Task: estimate the DFT-PBEsol result for Lu4Sr3O9 (space group R32, No. 155).
Answer: atomic volume 15.1 A^3/atom